Calculated properties

According to MACE-MPA-0 (machine-learned potential), MgAl2TiO6 in R3 (-2.4% [0001] uniaxial strain) (remark: without LO-TO splitting) has a highest phonon wavenumber at q = 0 (without LO–TO splitting) of 713 cm-1.

According to SCAN, distrontium silicate (Sr2SiO4) in P2_1/m (pressurized to 4 GPa) has a computed minimum direct band gap of 5.635 eV.